Computed values

One impact of a neutral 4 eV Xe atom on clean Pt(111) (incident at 45° from the normal, on a line that passes 1.53 Å from Pt at the top and 1.54 Å from Pt at the top, slab at 0 K, at the moment of the greatest force on the projectile) was studied in RPBE on r²SCAN geometries (remark: not checked against measurements; one trajectory, not a mean), where its E_pot relative to the resting slab plus the isolated projectile equals 2.30 eV.

Within RPBE on r²SCAN geometries, one impact of a neutral 5 eV Cl atom on bare silicon (100) with p(2×2) dimer buckling (incident along the normal, aimed at a point 0.1 Å from the highest Si atom, on a line that passes 0.10 Å from Si at the top and 1.82 Å from Si 1.4 Å below the top, slab at 0 K, at the moment of the greatest force on the projectile) (remark: not checked against measurements; one trajectory, not a mean) is found to have an E_pot relative to the resting slab plus the isolated projectile of 0.80 eV.